| crystal | space group | method | remark | result |
|---|---|---|---|---|
| SnWO4(010) (Pnna)/Se(10-10) (P3_121) interface, fit 2 | - | r2SCAN+rVV10 with HSE06 band edges | - | band offset VBM(SnWO4) − VBM(Se) -0.0933 eV; band offset CBM(SnWO4) − CBM(Se) 0.110 eV |
| CoGe(110) (C2/m) on Ru(0001) (P6_3/mmc) | - | r2SCAN+rVV10 | - | work per unit area to separate the interface into two free surfaces 4.32 J/m2; shortest nearest-neighbor distance across the interface 2.34 angstrom; work function of CoGe minus that of Ru -0.252 eV |
| Sc2C(0001) (P-3m1) on ZnCl2(110) (Pna2_1), fit 3 | - | r2SCAN+rVV10 | this method failed a lab check: work of separation | work per unit area to separate the interface into two free surfaces 2.46 J/m2 |
| tetragonal zirconia-type ZrO2(101)–AgMg(110) interface | - | r2SCAN+rVV10 with HSE06 band edges | - | n-type Schottky barrier 1.10 eV |
| TiTaC2 | P4/mmm | r2SCAN+rVV10 | - | r2SCAN+rVV10 work of adhesion to MgO(001) 2.48 J/m2 |
| PbSe(110) (Fm-3m)/Au2O3(010) (Fdd2) interface | - | r2SCAN+rVV10 with HSE06 band edges | - | band offset VBM(PbSe) − VBM(Au2O3) 1.19 eV; band offset CBM(PbSe) − CBM(Au2O3) -0.998 eV |
| ZrAl3(001) (I4/mmm)/BeSe(110) (F-43m) interface | - | r2SCAN+rVV10 with HSE06 band edges | this method failed a lab check: a barrier's change between two metals on one substrate | n-type Schottky barrier 1.32 eV; p-type Schottky barrier 2.02 eV |
| Os(0001) (P6_3/mmc) on Al(111) (Fm-3m) | - | r2SCAN+rVV10 | - | work per unit area to separate the interface into two free surfaces 5.47 J/m2; shortest nearest-neighbor distance across the interface 2.62 angstrom; work function of Os minus that of Al 1.26 eV |
| Ge0.46875Si0.53125/Ge interface, (110) orientation, at the in-plane lattice constant of Si0.25Ge0.75 | - | HSE06 + SOC | - | band offset CBM(Ge) − CBM(Si0.53125Ge0.46875) 0.137 eV; band offset VBM(Si0.53125Ge0.46875) − VBM(Ge) -0.446 eV; computed band gap of Ge0.46875Si0.53125 0.955 eV; computed band gap of Ge 0.646 eV |
| Ag(111) (Fm-3m)/GeAsSe(001) (Pnna) interface | - | r2SCAN+rVV10 with HSE06 band edges | this method failed a lab check: a barrier's change between two metals on one substrate | n-type Schottky barrier 0.541 eV; p-type Schottky barrier 1.74 eV |
| Fm-3m Pt(111) on Cc Cu2SiS3(010) | - | r2SCAN+rVV10 | this method failed a lab check: work of separation | work per unit area to separate the interface into two free surfaces 2.12 J/m2 |
| SnS2/HfNCl van der Waals heterostructure | - | r2SCAN+rVV10 with HSE06 band edges | this method failed a lab check: barrier for holes | band offset VBM(HfNCl) − VBM(SnS2) -0.0860 eV |